Simulation summary

At the r2SCAN+rVV10 level, one Xe atom in phosphosilicate glass (PSG) with P:Si = 1:8 (Si32P4O74 model) (most stable location in one simulation box, center-to-nearest-atom distance in undisturbed glass: 3.23 Å, shortest contact: Xe···O 3.30 Å) (remark: not checked against measurements; the glass is a bond-switching model) shows an incorporation energy E_inc (free-gas reference, negative means bound) of -0.30 eV and a ΔZPE of dissolution of 0.01 eV. At the optB86b-vdW on r2SCAN geometries level, a Cu interstitial defect in WC (tungsten monocarbide) in P-6m2 (remark: not checked against measurements) shows a heat of solution of Cu from bulk copper of 6.41 eV. According to PBEsol on r2SCAN geometries, Ru_i in a-SiCN:H ([H] = 21 at.%) (in the 0 charge state, mean over the most stable site of each cell) (remark: not checked against measurements; the glass is a bond-switching model; the guest binds to a flaw of the glass in some cells; the glass settled further in some cells; this method may prefer other sites) has a heat of solution relative to bulk Ru of 0.39 eV and a solution energy relative to an isolated Ru atom of -7.37 eV. At the DD-PBE0 on r2SCAN geometries level, a single interstitial Zn atom in a-CaMgSi2O6 (charge q = +2, EF − E_VBM = Eg/2, mean of the per-cell minimum-energy sites) (remark: not checked against measurements; a learned potential made the glass) shows a solution energy relative to an isolated Zn atom of -2.26 eV.